Calculations on Bi5Cd2In (Cm, No. 8) with r2SCAN+rVV10 yield a formation energy of 0.1 eV per atom.

Calculations on Ge5O12Sn (P-31m, No. 162) with DFT (r2SCAN) yield a bulk modulus of 243 GPa.

Calculations on LaN (I4mm) with hybrid DFT (HSE06) yield a calculated least direct gap of 0.92 eV.

With DFT (r2SCAN), we obtain for the (011) surface of Mn5Pt7 (Pmmm, No. 47) a surface energy of 2.0 J/m².

Calculations on Cu2O4SnZn (C2/m, No. 12) with hybrid DFT (HSE06) yield a calculated band gap of 1.8 eV.

Calculations on Bi4O13Si3Sr (P63, No. 173) with hybrid DFT (HSE06) yield a calculated band gap of 4.9 eV.

Calculations on AlF5Fe (Cmcm, No. 63) (temperature: 300) with Boltzmann equation in r2SCAN+U (remark: without scattering by spins) yield a mean lattice thermal conductivity at 300 K by the Boltzmann equation in r2SCAN+U of 3.33 W/(m K), a lattice thermal conductivity in r2SCAN+U at 300 K in the worst direction of 2.36 W/(m K) and a ratio of the lattice thermal conductivity in r2SCAN+U at 300 K in the best direction to that in the worst of 2.

With DFT (r2SCAN), we obtain for the (01-18) surface of Y3Ga4Se (R-3m) a surface energy of 1.0 J/m².